Simulation summary

Q: What does optB88-vdW//r²SCAN+rVV10 give for the reaction [C4H11O3Si]H* + Hf(NMe2)4 → [C4H11O3Si]Hf(NMe2)3* + HNMe2 (Hf(NMe2)4 = tetrakis(dimethylamido)hafnium) at a full inhibitor layer of butyltrihydroxysilane (bound by Si(nBu)(OH)3 → SiC4H11O3* + ½ H2; 5.1 per nm²) on clean Ru(0001) surface (cell footprint 1.57 nm²) (remark: not checked against measurements; an unconfirmed saddle)?
A: The saddle-point energy relative to the isolated reactants is 0.73 eV and the Ea from the adsorbed state is 1.61 eV.